DFT results

Mg2Sc4Zr3N9 (Immm) by r2SCAN meta-GGA → incompressibility 214 GPa
Mn2YH (C2/m) by DFT (PBEsol) → incompressibility 99 GPa
Re2PbO6 (R-3m) by r²SCAN+rVV10 → incompressibility 113 GPa
TlAlO3 (P63/mmc) by r2SCAN meta-GGA → incompressibility 187 GPa